First-principles data

Crystal, Symmetry, Case, Method, Remark, Result
amorphous HfO2 on monolayer WSe2, -, Se atom (bonded to 3 W at 2.49 to 2.51 Å; 3.5 Å from the defect's centre; 1.4 Å into the monolayer WSe2 from the other interface) at a Se vacancy (charge -2; 1.6 Å into the monolayer WSe2 from the interface) in a stack, PBEsol ΔSCF on HSE06+D3(BJ) geometries, atoms' shifts narrowly missed their lab check; one small model of the interface, chemical shift of the Se 3d line relative to its mean in defect-free monolayer WSe2 -0.89 eV; initial-state part of the Se 3d shift (relative to the mean line inside the monolayer WSe2 without the defect) -0.97 eV; final-state (screening) part of the Se 3d shift (relative to the mean line inside the monolayer WSe2 without the defect) 0.08 eV
zinc-blende ZnSe, "F-43m, No. 216", "nitrogen substituting for selenium, charge -1, atom: Se with 4 Zn at 2.44 to 2.55 Å, 3.9 Å from the defect", PBEsol ΔSCF on r²SCAN geometries, "such values missed their lab check, which had only other elements", Se 3d core-level shift relative to the perfect crystal -0.39 eV
zinc-blende indium phosphide, "F-43m, No. 216", "complex of selenium substituting for phosphorus and an interstitial hydrogen atom, charge 0, atom: Se with 4 In at 2.68 to 3.13 Å, part of the defect", PBEsol ΔSCF on r²SCAN geometries, "such values missed their lab check, which had only other elements; one k-point can split like atoms by about 0.3 eV", Se 3d core-level binding energy shift relative to substitutional Se on the P site in charge state +1 -0.49 eV
2H-MoS2, P63/mmc, "Se on S's site next to interstitial H, 2H polytype, at the measured lattice, charge +1, atom: Se with 3 Mo at 2.53 Å and 7 S at 3.08 to 3.20 Å, part of the defect", HSE06 ΔSCF on r²SCAN geometries, "such values missed their lab check, which had only other elements", Se 3d core-level binding energy shift relative to substitutional Se on the S site in charge state 0 0.43 eV